DFT results

When the Pd atom at the [1-210]-axis symmetric tilt grain boundary on the (10-11) plane of hcp Ru (solute concentration at the boundary of 1 atom/0.66 nm²) is calculated with r2SCAN (remark: not checked against measurements), the free-surface segregation energy from a substitutional site in bulk Ru (negative if bound) (solute left where the cleavage finds it) is -0.97 eV.
We ran r2SCAN on S at the coincidence interface of Ru(0001) with Ti(0001) (one solute atom per 1.01 nm², matched at 16:13 surface cells, rotated by 13.9°, Ti strained by 2.2% and 2.2%) (remark: not checked against measurements; an idealized interface, with no sites tried inside the Ti; the conductor would break within itself first) and found that its free-surface segregation energy from a substitutional site in bulk Ru (negative if bound) (solute on the Ru fracture surface) is -4.84 eV.